First-principles data

r²SCAN predicts that double perovskite Ba2MgTeO6 has a m_e* of 0.38 m₀.

r²SCAN predicts that monoclinic LiBa2Fe2N3 [C2/c] has a m_e* of 2.40 m₀.

r2SCAN+rVV10 gives monoclinic Na2Li(SH)3 [Cm] a m_e* of 0.50 m₀.

r²SCAN gives 3R-zirconium dichloride a m_e* of 0.86 m₀.

r²SCAN predicts that monoclinic antimony telluride [C2/m] has a m_e* of 0.15 m₀.

r²SCAN gives tetragonal Sr2GaNbO6 [I4/m] a m_e* of 1.89 m₀.

r²SCAN predicts that Mg4ScPS4 [Pm] has a m_e* of 0.23 m₀.

r²SCAN predicts that orthorhombic RhPS [Pca21] has a m_e* of 0.69 m₀.

r2SCAN+rVV10 gives rhombohedral RbLiSn2O3 [R-3c] a m_e* of 0.73 m₀.

r²SCAN gives Sr2ZnP2 [Pmmn] a m_e* of 0.30 m₀.

r2SCAN+D4 gives Ge2Br [P-3m1] a m_e* of 0.12 m₀.

r²SCAN gives trigonal MgGa2Ge2O8 [P-3] a m_e* of 0.36 m₀.

r²SCAN gives LiZn2BO4 [Pmc21] a m_e* of 0.40 m₀.

r²SCAN predicts that CdSbAsO6 [P312] has a m_e* of 0.28 m₀.

r²SCAN gives monoclinic NbSbO4 [C2/c] a m_e* of 0.57 m₀.

r²SCAN gives monoclinic sodium carbonate a m_e* of 0.63 m₀.